Task: estimate the DFT (r2SCAN) result for a pair made of F on the O site and Hf on the Si site in alpha-quartz SiO2 (P3_221) (defect charge of +1) (remark: such values missed their lab check).
Answer: initial-state O 1s binding-energy shift from the perfect crystal (one atom 4.2 Å from the defect's centre, the higher in value of 2 sorts there) 0.56 eV, initial-state Si 2p binding-energy shift from the perfect crystal (one atom 4.5 Å from the defect's centre) 1.71 eV, initial-state Si 2p binding-energy shift from the perfect crystal (one atom 4.6 Å from the defect's centre) 1.20 eV, initial-state Si 2p binding-energy shift from the perfect crystal (one atom 4.7 Å from the defect's centre) 1.21 eV, initial-state O 1s binding-energy shift from the perfect crystal (one atom 4.8 Å from the defect's centre) 1.17 eV and initial-state O 1s binding-energy shift from the perfect crystal (one atom 6.0 Å from the defect's centre) 1.31 eV

Task: estimate the DFT (r2SCAN) result for interstitial W in alpha-Al2O3 (R-3c) (charge 0) (remark: such values missed their lab check).
Answer: initial-state O 1s binding-energy shift from the perfect crystal (mean over 6 atoms 2.2 Å from the defect's centre) 0.09 eV, initial-state O 1s binding-energy shift from the perfect crystal (one atom 3.3 Å from the defect's centre) -0.05 eV and initial-state O 1s binding-energy shift from the perfect crystal (mean over 4 atoms 3.6 Å from the defect's centre) 0.38 eV

Q: What does DFT (r2SCAN) give for a pair made of Al on the Zr site and interstitial H in m-ZrO2 (defect charge of -2) (remark: such values missed their lab check)?
A: The initial-state O 1s binding-energy shift from the perfect crystal (one atom 3.0 Å from the defect's centre, the lower in value of 2 sorts there) is -0.57 eV, the initial-state O 1s binding-energy shift from the perfect crystal (one atom 3.0 Å from the defect's centre, the higher in value of 2 sorts there) is -0.39 eV, the initial-state O 1s binding-energy shift from the perfect crystal (one atom 3.6 Å from the defect's centre) is -0.48 eV, the initial-state O 1s binding-energy shift from the perfect crystal (one atom 3.8 Å from the defect's centre, the lower in value of 2 sorts there) is -0.90 eV, the initial-state O 1s binding-energy shift from the perfect crystal (one atom 3.8 Å from the defect's centre, the higher in value of 2 sorts there) is -0.52 eV and the initial-state O 1s binding-energy shift from the perfect crystal (one atom 4.0 Å from the defect's centre) is -0.35 eV.

Task: estimate the DFT (r2SCAN) result for a pair made of Mg on the Hf site and Sn on the Hf site in monoclinic HfO2 (defect charge of 0) (remark: such values missed their lab check).
Answer: initial-state O 1s binding-energy shift from the perfect crystal (one atom 1.2 Å from the defect's centre) 0.03 eV, initial-state O 1s binding-energy shift from the perfect crystal (one atom 1.8 Å from the defect's centre) 1.96 eV, initial-state O 1s binding-energy shift from the perfect crystal (one atom 2.4 Å from the defect's centre) 0.24 eV, initial-state O 1s binding-energy shift from the perfect crystal (one atom 2.7 Å from the defect's centre) -0.45 eV, initial-state O 1s binding-energy shift from the perfect crystal (one atom 2.8 Å from the defect's centre) 0.08 eV and initial-state O 1s binding-energy shift from the perfect crystal (one atom 3.0 Å from the defect's centre, the lower in value of 2 sorts there) -0.40 eV